DFT results

## tetragonal Co$_{3}$Fe$_{2}$Pt$_{3}$ (P$\bar{4}$m2)
PBEsol results
magnetic moment: 1.5 Bohr magnetons per atom

## Mn2FeTe3 (R-3c)
revPBE results
magnetic moment: 1.4 Bohr magnetons per atom

## rhombohedral Co$_{2}$CuNi$_{2}$ (R$\bar{3}$m), +1.5% biaxial strain parallel to (0001)
PBEsol results
magnetic moment: 0.9 Bohr magnetons per atom

## MnWO4 (P2/c), +3% biaxial strain in the (100) plane
PBE results
magnetic moment: 0.8 Bohr magnetons per atom

## orthorhombic FeLiMnO$_{4}$ (Imma)
r²SCAN results
magnetic moment: 1.1 Bohr magnetons per atom

## CeCu2LaSn2 (P-3m1, no. 164), (11-20) plane strained biaxially by +1.5%
PBE results
magnetic moment: 0.1 Bohr magnetons per atom

## hexagonal As$_{4}$Ca$_{2}$P$_{3}$V$_{12}$ (P$\bar{6}$)
PBE results
magnetic moment: 0.0 Bohr magnetons per atom

## orthorhombic BCaFeO$_{4}$ (Ccc2)
PBE+U results
magnetic moment: 0.0 Bohr magnetons per atom

## cubic Co$_{3}$Ir (Pm$\bar{3}$m), keeping the TaCo$_{3}$ lattice
PBE results
magnetic moment: 1.3 Bohr magnetons per atom

## orthorhombic MnNbO$_{4}$ (Cmmm)
SCAN results
remark: not the ground state
magnetic moment: 0.7 Bohr magnetons per atom

## tetragonal BaO$_{6}$RuSrTi (P4$_{2}$/mmc)
PBE results
remark: doubtful
magnetic moment: 0.0 Bohr magnetons per atom

## cubic CCo$_{3}$Zn (Pm$\bar{3}$m)
WC results
magnetic moment: 0.2 Bohr magnetons per atom

## molysite (FeCl3) (R-3), +3% uniaxial strain along [11-20], other dimensions held
rVV10 results
remark: not the ground state
magnetic moment: 1.2 Bohr magnetons per atom

## tetragonal Ag$_{2}$MnS$_{4}$Sn (I$\bar{4}$2m), +2% biaxial strain parallel to (001)
revTPSS results
magnetic moment: 0.6 Bohr magnetons per atom

## Cs2Sc2Co2O7 (C2/m)
r²SCAN results
magnetic moment: 0.0 Bohr magnetons per atom

## CuMgO6Zn4 (P3m1, no. 156), (0001) plane strained biaxially by +1.5%
PBE results
magnetic moment: 0.0 Bohr magnetons per atom

## ReTiS2Se2 (P-6m2, #187)
PBE+D3(BJ) results
magnetic moment: 0.1 Bohr magnetons per atom

## monoclinic CoMnNi$_{2}$ (C2/m)
PBE results
magnetic moment: 1.5 Bohr magnetons per atom

## hexagonal MnSe (P6$_{3}$/mmc), uniaxial strain ε = +1% along [0001]
PBEsol results
magnetic moment: 0.0 Bohr magnetons per atom

## V2O5 (I4/mmm), on the lattice of Ta2O5
PBEsol results
magnetic moment: 0.0 Bohr magnetons per atom

## hexagonal AlC$_{6}$Ta$_{8}$Ti (P$\bar{6}$m2), uniaxial strain ε = -3% along [11$\bar{2}$0]
r²SCAN results
remark: doubtful: the cells may differ in a second way, such as a distortion that only some of them made, so their differences needn't come from the stated change
magnetic moment: 0.1 Bohr magnetons per atom

## orthorhombic B$_{2}$FeNi (Amm2), -0.5% biaxial strain parallel to (001)
LDA results
magnetic moment: 0.3 Bohr magnetons per atom

## tetragonal BaFeLa$_{2}$O$_{5}$ (P4/mbm)
PBE+U results
magnetic moment: 0.4 Bohr magnetons per atom

## cubic LaNaO$_{6}$Ru$_{2}$ (Fm$\bar{3}$m)
PBE results
magnetic moment: 0.3 Bohr magnetons per atom

## tetragonal As$_{2}$CoMnNa$_{2}$ (P$\bar{4}$m2), +0.8% biaxial strain parallel to (110)
PBEsol results
remark: doubtful
magnetic moment: 0.2 Bohr magnetons per atom

## FeNiW2O8 (C2/m)
PBE+U results
magnetic moment: 0.5 Bohr magnetons per atom

## trigonal CoMnPt (P3m1)
PBE results
magnetic moment: 1.8 Bohr magnetons per atom

## cubic AuNi$_{3}$ (Pm$\bar{3}$m)
PBE results
magnetic moment: 0.4 Bohr magnetons per atom
lab value: Ni0.75Au0.25 (alloy, Fm-3m): saturation moment per atom 0.32 μB (quenched solid solution, from saturation magnetisation extrapolated to 0 K)

## MoVS4 (P-6m2), -1.6% biaxial strain in the (0001) plane
PBE+D3(BJ) results
magnetic moment: 0.1 Bohr magnetons per atom

## tetragonal Co$_{2}$Pd (I4/mmm)
LDA results
magnetic moment: 1.3 Bohr magnetons per atom

## Al$_{2}$NiO$_{4}$ spinel
PBEsol results
magnetic moment: 0.3 Bohr magnetons per atom

## tetragonal Cd$_{2}$Co$_{3}$Cu$_{3}$N$_{2}$ (P$\bar{4}$m2)
r²SCAN results
magnetic moment: 0.3 Bohr magnetons per atom